First-principles data

We ran optB88-vdW//rev-vdW-DF2 on the reaction Al(CH3CH(CH2)CH3)3Cl* → Al(CH3CH(CH2)CH3)3* + Cl* on Al-terminated θ-CuAl2(001) (remark: the same calculation in rev-vdW-DF2 missed its lab check; no saddle was found on the path) and found that its energy of the highest point on the proposed path relative to the adsorbed reactant is 0.52 eV.